Simulation summary

[DFT (PBEsol)] Sc2HfSe4 in Cmmm, (010) surface: specific surface energy = 0.5 J/m²
[r2SCAN+rVV10] C₆O₃N₆ in P2₁: formation energy from the elements = 0.3 eV/atom
[DFT (r2SCAN)] Sc5Si4 in Cmce, (401) surface: specific surface energy = 1.5 J/m²
[DFT (r2SCAN)] Co₄MgP₁₂O₃₆ in P1: formation energy from the elements = -2.2 eV/atom
[DFT (r2SCAN)] sulvanite VCu₃S₄(111) surface (remark: may be polar): specific surface energy = 0.7 J/m²
[rev-vdW-DF2] ScSb₇P₈O₃₂ in Cm: formation energy from the elements = -2.1 eV/atom
[r2SCAN+rVV10] Fe2Ni3 in I4/mmm: net magnetization = 1.5 μB per atom; vs experimental value: Fe0.4Ni0.6 (alloy, Fm-3m): saturation moment per atom 1.45 μB
[DFT (r2SCAN)] BaBiO(BO3) in Pna21: self-trapping energy EST for electrons = 1.32 eV, electron polaron level depth (E_CBM − ε_pol) = 3.24 eV
[DFT (r2SCAN)] Sc2Ti2O7 in C2/m: ρ = 3.44 g/cm^3, decomposition energy (negative if stable) = 10 meV atom⁻¹, cohesive energy per atom = 6.94 eV/atom
[DFT (r2SCAN)] Al₄Ni₁₅Ti in P4/mmm: cell volume per atom = 11 A^3/atom
[DD-r2SCANH with spin-orbit coupling] GeMo₄S₈ in F4̄3m: calculated VBM–CBM gap = 0.6 eV
[r2SCAN+U] olivine NiMgSiO₄: maximum local magnetic moment = 1.72 Bohr magnetons, saturation magnetization = 0.00 T, min(E_non-FM) − EFM = -10 meV per magnetic atom
[hybrid DFT (HSE06)] Bi₄Sb₂Se₃ in P3̄m1: calculated Eg^dir = 0.75 eV, calculated band gap with SOC = 0.00 eV
[DFT (r2SCAN)] GaNbTiC in P3̄m1: contribution of {0001} to the surface area of the equilibrium crystal shape (ECS) = 11.2 %
[DFT (r2SCAN)] ordered Ta₀.₅Nb₀.₅O₂(001) surface in Cmmm: WF = 3.6 eV
[DFT (r2SCAN)] Sc2FeAl8 in P4/mmm: maximum local magnetic moment = 1.54 Bohr magnetons, saturation magnetization = 0.00 T, abs(P(EF)) = 0.00 %, min(E_non-FM) − EFM = -92 meV per magnetic atom
[r2SCAN+rVV10] Al3AsTe3 in Cm, (100) surface: specific surface energy = 0.6 J/m²
[DFT (r2SCAN)] NiNbB₃(010) surface in Cmcm: WF = 5.1 eV
[DFT (r2SCAN)] La3GaO6 in Cmc21: ε∞ = 4.03, lowest optical phonon frequency at Γ = 65 1/cm, ω_max(Γ) with LO–TO splitting = 641 1/cm
[DFT (r2SCAN)] ternary skutterudite Rh₂Ge₃S₃(0001) surface: specific surface energy = 1.0 J/m²
[the study of adsorption in HSE06 (starting from r2SCAN's structures)] Zr₅LuGe₄(001) surface in P4/m: ΔE_ads(CO) at the HSE06 level = -4.455 eV
[DFT (r2SCAN)] orthorhombic perovskite LuNdO₃(121) surface (remark: 4f levels left out): ionization potential (IP) = 5.9 eV
[DFT (r2SCAN)] C14 Laves phase Zn₂Mg(101̄0) surface (remark: on (10−10), C next to Mg, H to Mg and Zn): dissociative adsorption barrier of gas-phase CH₄ (r2SCAN) = 1.602 eV, energy of the CH₄ dissociation transition state with the r2SCAN functional = 1.60 eV
[DFT (r2SCAN)] MnPt3B in Pm-3m, (100) surface: WF = 5.4 eV
[DFT (r2SCAN)] Ba3MgRu2O9 in P63/mmc: maximum local magnetic moment = 1.40 Bohr magnetons, saturation magnetization = 0.00 T, min(E_non-FM) − EFM = -94 meV per magnetic atom
[DFT (r2SCAN)] Sc2RuRh in Fm-3m, (211) surface: specific surface energy = 2.2 J/m²
[DFT (r2SCAN)] TaLiO₂ in P6₃/mmc: net magnetization = 0.0 μB per atom
[DFT (r2SCAN)] Bi₃NaO₄Br₂(010) surface in Cmcm: specific surface energy = 0.3 J/m²
[r2SCAN+rVV10] Bi₂Au₂SrBa(101̄2) surface in P3̄m1: specific surface energy = 0.7 J/m²
[r2SCAN+U] RhFeZnO₄ in Imma: bulk modulus B0 = 193 GPa
[r2SCAN+rVV10] Bi₅CsTe₈ in C2/m: shear modulus = 12 GPa, E-modulus = 31 GPa
[r2SCAN+U+rVV10] CaNiSi2O6 in C2/c: formation energy from the elements = -2.9 eV/atom